r²SCAN gives Y₄Hg₃F₁₈ (space group No. 217) an area-averaged γ of the equilibrium crystal shape (ECS) of 0.60 J/m², a Wulff area fraction of the main facet family of 64 %, a flatness of the Wulff construction of 1, an elongation of the Wulff shape of 1, a particle sphericity from the Wulff construction of 0.93 and a nanoparticle formation energy (size 5 nm) of -3.340 eV atom⁻¹.

r²SCAN+rVV10 predicts that GSO (gadolinium orthosilicate) has an area-averaged γ of the equilibrium crystal shape (ECS) of 1.15 J/m², a Wulff area fraction of the main facet family of 28 %, a flatness of the Wulff construction of 1.15, an elongation of the Wulff shape of 1.07, a particle sphericity from the Wulff construction of 0.88 and a nanoparticle formation energy (size 5 nm) of -3.504 eV atom⁻¹.

r²SCAN gives La3Co4Si2B2Br (space group I-4m2) an area-averaged γ of the equilibrium crystal shape (ECS) of 0.82 J/m², a Wulff area fraction of the main facet family of 59 %, a flatness of the Wulff construction of 3.05, an elongation of the Wulff shape of 1, a particle sphericity from the Wulff construction of 0.76 and a nanoparticle formation energy (size 5 nm) of -0.565 eV atom⁻¹.

r²SCAN predicts that BaCo2Si2 (space group I4/mmm) has an area-averaged γ of the equilibrium crystal shape (ECS) of 1.28 J/m², a Wulff area fraction of the main facet family of 32 %, a flatness of the Wulff construction of 1.54, an elongation of the Wulff shape of 1, a particle sphericity from the Wulff construction of 0.93 and a nanoparticle formation energy (size 5 nm) of -0.216 eV atom⁻¹.

r²SCAN+rVV10 predicts that HfSnS3 (space group Pnma) has an area-averaged γ of the equilibrium crystal shape (ECS) of 0.34 J/m², a Wulff area fraction of the main facet family of 41 %, a flatness of the Wulff construction of 1.26, an elongation of the Wulff shape of 2.44, a particle sphericity from the Wulff construction of 0.80 and a nanoparticle formation energy (size 5 nm) of -1.230 eV atom⁻¹.

r²SCAN gives RbAlTh2Ti2O10 (space group P21/c) an area-averaged γ of the equilibrium crystal shape (ECS) of 0.63 J/m², a Wulff area fraction of the main facet family of 63 %, a flatness of the Wulff construction of 3.18, an elongation of the Wulff shape of 1.08, a particle sphericity from the Wulff construction of 0.72 and a nanoparticle formation energy (size 5 nm) of -3.391 eV atom⁻¹.

r²SCAN gives CaHg2O2 (space group C2/m) an area-averaged γ of the equilibrium crystal shape (ECS) of 0.49 J/m², a Wulff area fraction of the main facet family of 30 %, a flatness of the Wulff construction of 1.07, an elongation of the Wulff shape of 3.14, a particle sphericity from the Wulff construction of 0.75 and a nanoparticle formation energy (size 5 nm) of -1.417 eV atom⁻¹.

r²SCAN+rVV10 gives Sn₂SbTe (space group No. 166) an area-averaged γ of the equilibrium crystal shape (ECS) of 0.44 J/m², a Wulff area fraction of the main facet family of 40 %, a flatness of the Wulff construction of 1, an elongation of the Wulff shape of 1, a particle sphericity from the Wulff construction of 0.94 and a nanoparticle formation energy (size 5 nm) of -0.011 eV atom⁻¹.

r²SCAN+rVV10 gives K3Ba2La3Pt4Zn4C12 (space group P-3m1) an area-averaged γ of the equilibrium crystal shape (ECS) of 0.50 J/m², a Wulff area fraction of the main facet family of 75 %, a flatness of the Wulff construction of 5.66, an elongation of the Wulff shape of 1, a particle sphericity from the Wulff construction of 0.58 and a nanoparticle formation energy (size 5 nm) of -0.294 eV atom⁻¹.

r²SCAN predicts that L21 YCu₂In (face: (1 0 0)) has an area-averaged γ of the equilibrium crystal shape (ECS) of 1.34 J/m², a Wulff area fraction of the main facet family of 35 %, a flatness of the Wulff construction of 1, an elongation of the Wulff shape of 1, a particle sphericity from the Wulff construction of 0.98 and a nanoparticle formation energy (size 5 nm) of -0.177 eV atom⁻¹.

r²SCAN gives DySbTe (space group No. 129) (face: (0 0 1)) an area-averaged γ of the equilibrium crystal shape (ECS) of 0.48 J/m², a Wulff area fraction of the main facet family of 51 %, a flatness of the Wulff construction of 1.51, an elongation of the Wulff shape of 1, a particle sphericity from the Wulff construction of 0.88 and a nanoparticle formation energy (size 5 nm) of -1.174 eV atom⁻¹.

r²SCAN+rVV10 predicts that CsBaAu₂Sb₂ (space group No. 164) has an area-averaged γ of the equilibrium crystal shape (ECS) of 0.58 J/m², a flatness of the Wulff construction of 1.36, an elongation of the Wulff shape of 1, a particle sphericity from the Wulff construction of 0.95 and a nanoparticle formation energy (size 5 nm) of -0.606 eV atom⁻¹.

r²SCAN predicts that perovskite calcium iridate has an area-averaged γ of the equilibrium crystal shape (ECS) of 1.45 J/m², a Wulff area fraction of the main facet family of 30 %, a flatness of the Wulff construction of 1.11, an elongation of the Wulff shape of 1.01, a particle sphericity from the Wulff construction of 0.95 and a nanoparticle formation energy (size 5 nm) of -1.730 eV atom⁻¹.

r²SCAN gives CoIr3 (space group I4/mmm) an area-averaged γ of the equilibrium crystal shape (ECS) of 2.54 J/m², a flatness of the Wulff construction of 1, an elongation of the Wulff shape of 1.01, a particle sphericity from the Wulff construction of 0.92 and a nanoparticle formation energy (size 5 nm) of 0.284 eV atom⁻¹.

r²SCAN predicts that PbBiAl₂O₅F (space group No. 83) has an area-averaged γ of the equilibrium crystal shape (ECS) of 0.41 J/m², a Wulff area fraction of the main facet family of 81 %, a flatness of the Wulff construction of 1, an elongation of the Wulff shape of 2.44, a particle sphericity from the Wulff construction of 0.77 and a nanoparticle formation energy (size 5 nm) of -2.353 eV atom⁻¹.

r²SCAN gives Li₃LaPt₂In₂ (space group No. 166) an area-averaged γ of the equilibrium crystal shape (ECS) of 0.77 J/m², a Wulff area fraction of the main facet family of 29 %, a flatness of the Wulff construction of 1.43, an elongation of the Wulff shape of 1, a particle sphericity from the Wulff construction of 0.94 and a nanoparticle formation energy (size 5 nm) of -0.580 eV atom⁻¹.